RbPbSnTe2Cl [Pmn21] | a search for surface states (r²SCAN) | calculated energy gap at the crystal face: 0.88 eV
RbSnTeCl [Pmn2$_1$] | a search for surface states (r²SCAN) | calculated energy gap at the crystal face: 1.07 eV
LiIn$_2$S$_3$I [Cm] | a search for surface states (r²SCAN+rVV10) | calculated energy gap at the crystal face: 1.70 eV